* RuIr4Co3 (space group P4/mmm), (110) surface, 5.6 Å film: DFT (r2SCAN) (remark: doubtful) electron work function 5.03 eV
* TaWMo2 (space group Imm2), (010) surface, 9.0 Å film: HISS electron work function 4.72 eV
* LiC6 (space group P6/mmm), (10-10) surface, 11.2 Å thin film: WC electron work function 5.47 eV
* NbAu2Zn3 (space group P4/mmm), (101) surface, 11.1 Å thin film: hybrid DFT (HSE06) electron work function 4.61 eV
* Sc2PdGa3 (space group P63/mmc), (10-10) surface, 4.6 Å thin film: hybrid DFT (HSE06) electron work function 3.56 eV
* YIr2GaSi (space group P4/nmm), (100) surface, 8.1 Å film: DFT (r2SCAN) electron work function 4.20 eV
* Nb2WMo2S10 (space group Cm), 2D sheet, 1-layer: HSEsol electron work function 6.18 eV
* TaWS3Se, sheet: r²SCAN+SOC (remark: doubtful) electron work function 5.64 eV
* Sr3PdCu, thin (010)-oriented layer, ca. 8 Å thick, in the ordered crystal's own setting: MS-PBEl electron work function 2.53 eV
* MnPt3Sb8 (space group R-3), (0001) surface, 11.1 Å thin film: GAM (remark: not the ground state) electron work function 4.30 eV
* Sn2Si3C2Ge3 (space group I-4m2), (100) surface, 7.5 Å thin film: DFT (LDA) (remark: doubtful: the cells may differ in a second way, such as a distortion that only some of them made, so their differences needn't come from the stated change) electron work function 4.88 eV
* Sc2Co3Al, thin (10-10)-oriented layer, ~9 Å thick, indexed on the ordered crystal's axes, outermost Co replaced by Fe: hybrid DFT (HSE06) (remark: doubtful) electron work function 3.56 eV